Computed values

DFT (r2SCAN) predicts that GaAlAs2 (P-4m2) with O on 3.12% of the As sites (6.8×10²⁰ cm⁻³) (ordered alloy, periodic array of neutral dopants, at the undoped r2SCAN lattice, a competing form, site symmetry mm2) (remark: not checked against measurements) has an energy relative to the preferred form with site symmetry m of 0.03 eV, a mean nearest-neighbor distance of O of 2.409 Å, a shortest nearest-neighbor distance of O of 1.750 Å, a longest nearest-neighbor distance of O of 3.067 Å, a displacement of O from the lattice site of 0.79 Å and a magnetic moment per dopant of 0.93 μB.